Computed values

MACE-MPA-0 (machine-learned potential) gives GaAlO$_{3}$ in No. 161 (pressurized to 5 GPa) a volume per atom of 9.1 A^3/atom.
GGA-PBEsol gives SnGe in F-43m a volume per atom of 28.6 A^3/atom.